According to r2SCAN meta-GGA, β-PrZnPO [R-3m] has a K0 of 103 GPa.